Computed values

Crystal	Space group	System	Functional	E_strain [meV per atom]	Shear stress [GPa]
hexagonal-diamond Ge	P63/mmc	+4.5% shear strain between [0001] and [11-20]	DFT-LDA	5.697	1.833